Formula; Theory; Remark; log10(k_f/s⁻¹) at 200 °C; log10(k_f/s⁻¹) at 300 °C; log10(k_f/s⁻¹) at 400 °C
decomposition of chemisorbed or physisorbed CH₃C(CH₂)N to surface-bound CH₂C(CH₂)N and H on Ni/Si-terminated NiSi(111); harmonic transition-state theory on r²SCAN+rVV10//rev-vdW-DF2; the same calculation in rev-vdW-DF2 missed its lab check on barriers; 1.8; 3.6; 5.0